Simulation summary

| compound | space group | functional | compression modulus [GPa] |
|---|---|---|---|
| MgCdZnHgS$_4$ | I$\bar{4}$ | PET-OMAD-S (machine-learned potential) | 62 |
| hafnium tin telluride HfSnTe₂ | #99 | rVV10 | 41 |
| Ta$_2$WSi$_2$ | P4/mbm | DFT-PBEsol | 239 |
| ZnSnS$_3$ | R$\bar{3}$ | PET-MAD-S 1.6+D3(BJ) (machine-learned potential) | 42 |
| Sc$_3$Zn$_2$Ga | P4/mmm | SevenNet-l3i5 (machine-learned potential) | 72 |
| Ti$_2$Rh$_8$ZnIn$_3$Ga$_2$ | I4/mmm | PET-MAD-S 1.6 (machine-learned potential) | 176 |
| SiBiTe3 | R-3 | PET-OMAD-S+D3(BJ) (machine-learned potential) | 35 |
| BaInSb | Pnma | DFT-PBEsol | 30 |